First-principles data

r2SCAN molecular dynamics run on α-quartz SiO2(0001) with 9.7 geminal silanols per nm² after 6.3 OH per nm² were exchanged for F, one impact of a neutral 25 eV Ar atom, 0 K slab, normal-incidence trajectory whose line lies 0.42 Å from F at the top and 1.70 Å from H 0.1 Å under the top (remark: not checked against measurements; one trajectory, not a mean) finished: number of the slab's original bonds that stay broken between surviving atoms after relaxing = 1, bond formation count in the slab between the remaining atoms, after relaxing = 2
PBEsol on HSE06 geometries run on m-hafnia, nearest-neighbor Si_{Hf}–S_{O} pair, charge -1, spin 1/2, on the O site with 4 Hf at a mean 2.20 Å, about C1 symmetry, nucleus: Si with 3 O at 1.66 to 1.70 Å and 1 S at 2.26 Å, part of the defect and with the most spin (remark: this charge is never the stable one; the isotropic part lacks core polarization) finished: isotropic hyperfine constant a(²⁹Si) = -1057 MHz, A_dip(²⁹Si) (A∥ = A_iso + 2A_dip) = -30.1 MHz